Simulation summary

r2SCAN meta-GGA run on YRu2GeP (I4mm) finished: computed band gap E_g = 0.00 eV
HSE06 hybrid DFT run on Ti2W2Co2NiPt (Cmmm), -0.5% (001) biaxial strain finished: computed band gap E_g = 0.00 eV
PBEsol+DMFT run on Ni2Ti3O8 (C2/m) finished: computed band gap E_g = 3.08 eV
DFT (PBEsol) run on TiRu2Ni3Al4 (P4mm) finished: computed band gap E_g = 0.00 eV
BLYP run on ordered MgS0.25Se0.5Te0.25 (Ama2) finished: computed band gap E_g = 1.80 eV
HSE06 hybrid DFT run on Ag4SiGeSe2Te4 (Cm) finished: computed band gap E_g = 0.71 eV
WC run on CaC4O4 (calcium squarate) (I4_1/amd) finished: computed band gap E_g = 3.92 eV
r2SCAN meta-GGA run on ordered Zr0.5Ti0.5NiGe (Pmn2_1), with the lattice vectors of HfZrNi2Ge2 finished: computed band gap E_g = 0.00 eV
r2SCAN meta-GGA run on TiSnS2Se2 (Cm), -2.4% [010] uniaxial strain, lateral dimensions fixed finished: computed band gap E_g = 0.00 eV
r2SCAN meta-GGA run on SrGaBO4 (Pnma) finished: computed band gap E_g = 4.29 eV
v2-sregTM run on C2H12F6N6Ti (C2/m), at 4 GPa finished: computed band gap E_g = 2.64 eV
revTPSS run on CrPO4 (chromium phosphate) (Cmcm), external pressure of 15 GPa finished: computed band gap E_g = 1.10 eV
TM run on ordered Ta3W0.5Mo0.5 (I4/mmm), +1% (110) biaxial strain finished: computed band gap E_g = 0.00 eV
PBEsol+SOC run on Hf3Pb (Pm-3m) finished: computed band gap E_g = 0.00 eV
DSH run on C2H12Ga2N2 (P2_1/c) finished: computed band gap E_g = 7.84 eV
r2SCAN+D4 run on ordered In0.75Ga0.25Se (P3m1) finished: computed band gap E_g = 0.78 eV
HSE06+D3 run on C3H9BrSn (P2_1/m) finished: computed band gap E_g = 5.69 eV
HSE06 hybrid DFT run on ordered Sr2Si0.5Ge0.5O4 (Cmmm) finished: computed band gap E_g = 5.14 eV
DFT (PBEsol) run on TiIr (P4/mmm), shear strain of +1.8% between the [001] and [100] directions finished: computed band gap E_g = 0.00 eV; vs measured: unstrained TiIr (phase not stated): band gap 0 eV (a metal, no gap)
M06-SX run on PdTeSe (Pmn2_1) finished: computed band gap E_g = 0.00 eV
DFT (PBEsol) run on B2S3 (boron sulfide) (P3_121) finished: computed band gap E_g = 1.97 eV; vs measured: B2S3 (phase not stated): band gap 3.7 eV
r2SCAN meta-GGA run on orthorhombic germanium selenide, under uniaxial strain of +0.75% in the [010] direction finished: computed band gap E_g = 1.08 eV; vs measured: unstrained GeSe (orthorhombic, Pnma): band gap 1.1 eV (indirect)
MN12-SX run on Zr2C (dizirconium carbide) (P-3m1) finished: computed band gap E_g = 0.00 eV
AK13 run on C4H5N2O3P (P21/c), at 1 GPa finished: computed band gap E_g = 2.66 eV
DFT-LDA run on TlFeCl6 (R-3) (remark: doubtful: the gap is so narrow that the bands may be crossed or inverted) finished: computed band gap E_g = 0.13 eV
vdW-DF3-opt1 run on NaAgGa2S4 (I-42m) finished: computed band gap E_g = 1.12 eV
HSE06 hybrid DFT run on IrB (iridium monoboride) (Cmcm), +3% (010) biaxial strain finished: computed band gap E_g = 0.00 eV
DFT (PBEsol) run on Fe4Pt3Pd (Pmmm) finished: computed band gap E_g = 0.00 eV
r2SCAN-L run on B2Al2NP3 (P3m1), under uniaxial strain of -0.5% in the [11-20] direction finished: computed band gap E_g = 0.00 eV
DFT (PBEsol) run on CaLaZn (I4mm), +1.6% [100] uniaxial strain, lateral dimensions fixed finished: computed band gap E_g = 0.00 eV
HSE06 hybrid DFT run on FeCo3 (P4/mmm), with the lattice vectors of FeRu3 finished: computed band gap E_g = 0.00 eV
HSE06 hybrid DFT run on Au6In5 (C2/m), under uniaxial strain of -4.5% in the [100] direction finished: computed band gap E_g = 0.00 eV